Calculated properties

Formula & Symmetry & Case & Theory & Remark & Result \\
\hline
CuAu-ordered GaAlAs2 & P-4m2 & Rh on Ga's site, an ordered alloy & r2SCAN with HSE06 band edges & such peaks were too low in GaN & peak photon energy emitted if hole capture by the -1 charge state is radiative 0.81 eV \\
2H-molybdenum diselenide & - & Ti$_\text{Mo}$ & r2SCAN+rVV10 with HSE06 band edges & such peaks were too low in GaN; this method missed its lab check on levels & peak photon energy emitted if hole capture by the -2 charge state is radiative 0.75 eV \\
monoclinic gallium oxide & - & Cu$_\text{i}$ & r2SCAN with HSE06 band edges & a lower state may be missing; such peaks were too low in GaN & emission maximum assuming radiative electron capture by a center of charge +2 1.83 eV \\
ZnInGaO4 & R3m & Ba on Ga's site & r2SCAN with HSE06 band edges & such peaks were too low in GaN; this method missed its lab check on levels & emission maximum assuming radiative electron capture by a center of charge 0 0.72 eV \\
wurtzite gallium nitride & - & Al$_\text{i}$ & r2SCAN with HSE06 band edges & a lower state may be missing; such peaks were too low in GaN & peak photon energy emitted if hole capture by the +1 charge state is radiative 0.85 eV \\
cubic Y2O3 & Ia-3 & Bi on Y's site, on the 8a site with 6 O neighbours at a mean 2.28 Å & r2SCAN with HSE06 band edges & such peaks were too low in GaN & emission maximum assuming radiative electron capture by a center of charge +2 2.67 eV \\
B-tantalum pentoxide & - & Gd$_\text{Ta}$ & r2SCAN with HSE06 band edges + a polaron self-interaction correction & a charge may not be stable; such peaks were too low in GaN & emission maximum assuming radiative electron capture by a center of charge -1 2.18 eV \\
Dy2O3 & Ia-3 & interstitial N & r2SCAN with HSE06 band edges & a lower state may be missing; such peaks were too low in GaN & peak photon energy emitted if hole capture by the -1 charge state is radiative 1.72 eV \\
monoclinic hafnium oxide & #14 & Se$_\text{O}$, Wyckoff position 4e, coordinated by 3 Hf and 1 O at an average distance of 2.19 Å & r2SCAN with HSE06 band edges & such peaks were too low in GaN & emission maximum assuming radiative electron capture by a center of charge +2 1.04 eV \\
rhombohedral Bi2Te3 & R-3m & interstitial Cr & r2SCAN+rVV10 with HSE06 band edges & a lower state may be missing; such peaks were too low in GaN; this method missed its lab check on levels & peak photon energy emitted if hole capture by the +1 charge state is radiative 0.32 eV \\
alpha-Si3N4 & P31c & interstitial Ar & r2SCAN with HSE06 band edges & the carriers may be the host's own; a lower state may be missing; a charge may not be stable; such peaks were too low in GaN & peak photon energy emitted if hole capture by the -2 charge state is radiative 3.19 eV \\
zircon (ZrSiO$_{4}$) & - & Y$_\text{Zr}$ & r2SCAN with HSE06 band edges + a polaron self-interaction correction & such peaks were too low in GaN; this method missed its lab check on levels & emission maximum assuming radiative electron capture by a center of charge 0 4.59 eV \\